With r²SCAN, we obtain for Ca3Pt2Zn3 in Pnma an average partial charge on calcium by Bader partitioning of 1.38 e, an average partial charge on platinum by Bader partitioning of -1.70 e and an average partial charge on zinc by Bader partitioning of -0.24 e.

With r²SCAN, we obtain for InMg4Zn2 in R-3m an average partial charge on magnesium by Bader partitioning of 1.43 e, an average partial charge on zinc by Bader partitioning of -2.14 e and an average partial charge on indium by Bader partitioning of -1.44 e.

Calculations on S2SbV in C2/c with r²SCAN yield an average partial charge on vanadium by Bader partitioning of 1.53 e, an average partial charge on antimony by Bader partitioning of 0.47 e and an average partial charge on sulfur by Bader partitioning of -1.00 e.

Calculations on vanadium ferrite in C2/m with r2SCAN+U yield an average partial charge on iron by Bader partitioning of 1.63 e, an average partial charge on vanadium by Bader partitioning of 1.97 e and an average partial charge on oxygen by Bader partitioning of -1.31 e.

Calculations on BiGaO3 in Pmc21 with r²SCAN yield an average partial charge on bismuth by Bader partitioning of 1.93 e, an average partial charge on gallium by Bader partitioning of 1.98 e and an average partial charge on oxygen by Bader partitioning of -1.30 e.

With r2SCAN+rVV10, we obtain for HgC12N6H8Cl2 in P-1 an average partial charge on mercury by Bader partitioning of 0.97 e, an average partial charge on carbon by Bader partitioning of 0.35 e, an average partial charge on nitrogen by Bader partitioning of -0.82 e, an average partial charge on hydrogen by Bader partitioning of 0.11 e and an average partial charge on chlorine by Bader partitioning of -0.56 e.

Calculations on Bi2Pt3Sb in Cmcm with r²SCAN yield an average partial charge on platinum by Bader partitioning of -0.70 e, an average partial charge on bismuth by Bader partitioning of 0.68 e and an average partial charge on antimony by Bader partitioning of 0.74 e.

With r²SCAN, we obtain for ZrRhCu in Cmcm an average partial charge on zirconium by Bader partitioning of 1.64 e, an average partial charge on rhodium by Bader partitioning of -1.40 e and an average partial charge on copper by Bader partitioning of -0.24 e.

Calculations on Na5Ce3Se8 in R-3m with r2SCAN+rVV10 yield an average partial charge on sodium by Bader partitioning of 0.86 e, an average partial charge on cerium by Bader partitioning of 1.86 e and an average partial charge on selenium by Bader partitioning of -1.23 e.

Calculations on SC16 gallium monoarsenide in Pa-3 with r²SCAN yield an average partial charge on gallium by Bader partitioning of 0.72 e and an average partial charge on arsenic by Bader partitioning of -0.72 e.

Calculations on Al7Hf3Pd2 in R-3m with r²SCAN yield an average partial charge on hafnium by Bader partitioning of 1.19 e, an average partial charge on palladium by Bader partitioning of -2.67 e and an average partial charge on aluminum by Bader partitioning of 0.25 e.

Calculations on Ta5Cu in C2/m with r²SCAN yield an average partial charge on tantalum by Bader partitioning of 0.17 e and an average partial charge on copper by Bader partitioning of -0.85 e.

With r²SCAN, we obtain for CLa6S5 in C2/m an average partial charge on lanthanum by Bader partitioning of 1.62 e, an average partial charge on carbon by Bader partitioning of -2.14 e and an average partial charge on sulfur by Bader partitioning of -1.51 e.

With r²SCAN, we obtain for AgAuBi in F-43m an average partial charge on silver by Bader partitioning of 0.12 e, an average partial charge on gold by Bader partitioning of -0.62 e and an average partial charge on bismuth by Bader partitioning of 0.49 e.

Calculations on Ge2La6MgS14 in P3 with r²SCAN yield an average partial charge on lanthanum by Bader partitioning of 1.96 e, an average partial charge on magnesium by Bader partitioning of 1.69 e, an average partial charge on germanium by Bader partitioning of 1.44 e and an average partial charge on sulfur by Bader partitioning of -1.17 e.

With r²SCAN, we obtain for B2FeHf2 in P4/mbm an average partial charge on hafnium by Bader partitioning of 1.63 e, an average partial charge on iron by Bader partitioning of -0.44 e and an average partial charge on boron by Bader partitioning of -1.41 e.